Simulation summary

According to HSE06, AgCd2GaSe4 (I-42m) has a calculated band gap of 1.43 eV. In experiments on AgCd2GaSe4 (phase not stated), the band gap is 1.74 eV (77 K, approximate value). According to AM05, monoclinic Mg3 N6 Ti1 Zr2 (C2/m, no. 12) has a calculated band gap of 0.71 eV.